First-principles data

Formula & System & Functional & Remark & C_Q(¹⁷O) [MHz] & EFG asymmetry parameter η \\
\hline
amorphous oxide of Ga and Zn in the atomic ratio 5:1 & O atom (bonded to 2 Ga and 2 Zn; 2.83 Å from the defect) at an O vacancy holding one H (charge +1; as H on metal; the missing O was bonded to 3 Ga; nearest metals Ga at 2.0 Å, Ga at 2.4 Å, Ga at 2.5 Å, Ga at 3.1 Å and Zn at 3.5 Å) & r2SCAN & such values missed their lab check; a learned potential made the glass & -3.44 & 0.51 \\